According to r²SCAN, a Si dangling bond (backed by three Si, a model of the Pb1 centre) near the interface of model 4 of the SiO₂/Si(001) interface (0.8 Å deep in Si, measured from interface 2) (remark: one site in one model; the same calculation in HSE06 failed its lab check) has an effective correlation energy U_eff at charge state 0 of 1.08 eV.
At the HSE06 level, N on O's site in amorphous Ga-Zn oxide (Ga:Zn = 2:1) (at an O site originally bonded to Ga at 1.89 Å, Ga at 1.93 Å, Ga at 1.96 Å) (remark: a learned potential made the glass; not checked against measurements, and a related check on crystals missed; a single hole may be bound too weakly; one site in one model; includes a lasting rearrangement of the glass) shows a defect correlation energy U_eff of -0.44 eV.
According to HSE06 (relaxed in HSE06), N on O's site in amorphous In-Ga-Zn oxide (In:Ga:Zn = 4:2:3) (at an O site originally bonded to Zn at 1.94 Å, In at 2.12 Å, In at 2.24 Å, In at 2.28 Å) (remark: a learned potential made the glass; not checked against measurements, and a related check on crystals missed; one site in one model) has a defect correlation energy U_eff of -0.35 eV.
At the r²SCAN level, interstitial O in amorphous In-Ga-O with an In/Ga atomic ratio of 2/1 (site relaxing to a peroxide at q = 0, first O: d(O–Ga) = 1.96, 2.23 Å, second O: d(O–Ga) = 1.96 Å, d(O–In) = 2.28 Å) (remark: a learned potential made the glass; not checked against measurements, and a related check on crystals missed; a single hole may be bound too weakly; one site in one model) shows a defect correlation energy U_eff of -0.24 eV.
According to HSE06 (relaxed in HSE06), interstitial O in amorphous InGaZnO4 of low density (5.24 g/cm³) (at a site where it rests at charge 0 as a peroxide ion, with O bonded to Ga at 1.86 Å, In at 2.18 Å, and O bonded to Zn at 2.02 Å, In at 2.18 Å) (remark: a learned potential made the glass; not checked against measurements, and a related check on crystals missed; one site in one model) has a defect correlation energy U_eff of -0.78 eV.
According to HSE06 (relaxed in HSE06), interstitial O in amorphous In-Ga-Zn oxide (In:Ga:Zn = 2:3:1) (at a site where it rests at charge 0 as a peroxide ion, with O bonded to In at 2.11 Å, In at 2.17 Å, and O bonded to In at 2.12 Å, In at 2.12 Å) (remark: a learned potential made the glass; not checked against measurements, and a related check on crystals missed; one site in one model; a lower form of another sort isn't counted) has a defect correlation energy U_eff of -0.63 eV.
At the HISS level, interstitial O atom in the vicinity of the a-HfO₂/a-InGaZnO₄ interface (1.4 Å from interface 1 in a-InGaZnO₄, bonded to 1 O for q = +2 and to 1 Ga + 3 Zn for q = -2) (remark: one site in one model; includes a wider rearrangement of the stack; the defect moves or rebonds away from this site; not converged with the cell's size; the same calculation in HSE06 missed its lab check) shows an effective correlation energy U_eff at charge state +1 of -1.13 eV.
At the r²SCAN level, a Si vacancy near the pseudomorphic Si₀.₇₅Ge₀.₂₅/Si(001) interface (site with 4 bonded Si neighbours, 2.0 Å into Si from interface 1) (remark: one site in one model; a nearby site is lower; a lower state of another sort isn't counted; the same calculation in HSE06 missed its lab check) shows an effective correlation energy U_eff at charge state +1 of 0.08 eV, an effective correlation energy U_eff at charge state 0 of 0.46 eV and an effective correlation energy U_eff at charge state -1 of 0.13 eV.